Computed values

CN* on Al/Ru-terminated RuAl(110), surface cell area 1.01 nm² / optB88-vdW//rev-vdW-DF2 (remark: not checked against measurements; at best metastable in rev-vdW-DF2; a forced packing, past saturation) / mean formation energy per adsorbate (13.8 per nm², against CH4(g), NH3(g) and H2(g)): 3.23 eV